DFT results

Calculations on CuNdSn in #186 with r2SCAN yield a shortest Cu–Sn bond length of 2.70 Å and a shortest Nd–Cu bond length of 3.03 Å.
Calculations on Al2FeNiPt2Ti2 in #115 with r2SCAN yield an ωp of 3.43 eV, an rms electron group velocity at EF of 3.53 ×10⁵ m/s, a ρ0 × λ of 15.3 ×10⁻¹⁶ Ω m², a lowest free-carrier plasma energy of 3.41 eV, a highest plasma frequency ωp in any direction of 3.47 eV and a ρ × λ (best axis) of 14.9 ×10⁻¹⁶ Ω m².
With r2SCAN, we obtain for Zr3Ir2CuZnAl2 in Amm2 a calculated bandgap of 0.00 eV.
Calculations on K2NiO6Te in #146 with r2SCAN+U shifted to the HSE06 gap yield a long-wavelength index of refraction of 2.07, a high-frequency dielectric constant ε∞ of 4.29, a real part of the complex refractive index at 589 nm of 2.22, a birefringence in the long-wavelength limit of 0.213, a refractive-index anisotropy at 589 nm of 0.295 and an Abbe no. of 8.3.
With r2SCAN, we obtain for As2CaNi3 in #12 an average partial charge on calcium by Bader partitioning of 1.38 e, an average partial charge on nickel by Bader partitioning of -0.02 e and an average partial charge on arsenic by Bader partitioning of -0.66 e.
With r2SCAN, we obtain for PS5Y5 in #12 a reflection dip wavelength λ_dip of 610 nm and a reflectance at the dip of 5 %.
Calculations on MgSe4Sn2 in #5 with r2SCAN+rVV10 yield a hydrostatic pressure coefficient of the energy gap of -546 meV/GPa, a calculated volumetric deformation potential of the energy gap of 9.56 eV, a calculated change in the smallest direct energy gap per unit volumetric strain of 3.84 eV and a bulk modulus of elasticity of 17.5 GPa.
With r2SCAN, we obtain for Mg3Rh4Sn in #166 a Rh 4d partial density of states at the Fermi level per eV per Rh atom of 0.43, a Sn 5s partial density of states at the Fermi level per eV per Sn atom of 0.035 and a Sn 5p partial density of states at the Fermi level per eV per Sn atom of 0.23.